LAK on r2SCAN geometries gives tetragonal SnO<sub>2</sub> (P42/mnm) with 4.17% of the Sn atoms replaced by V (1.1×10²¹ cm⁻³) (periodic array of neutral dopants, at the undoped r2SCAN lattice, no spin-orbit coupling) (remark: not checked against measurements) a mean energy of the third-lowest minority-spin V d level in the conduction band (above the valence band edge) of 5.15 eV, a bottom of the third-lowest minority-spin V d level in the conduction band (above the valence band edge) of 4.62 eV, a top of the third-lowest minority-spin V d level in the conduction band (above the valence band edge) of 5.73 eV, a filling of the third-lowest minority-spin V d level in the conduction band of 0.0 % and a share on V of the third-lowest minority-spin V d level in the conduction band of 42 %.